We ran r2SCAN molecular dynamics on the recoil ejection of HF from the surface of α-cristobalite SiO2(101) with 4.9 F per nm², after adding 4.9 HF per nm² (non-covalently held HF, kicked as one body along the outward surface normal, F depth 1.21 Å from the topmost atom, 1.63 nm² cell, 0 K) (remark: not checked against measurements; may be off, as the trajectory didn't conserve energy well) and found that its outward kinetic energy left to the HF once it has escaped (estimated after a recoil of 1.106 eV) is 0.02 eV.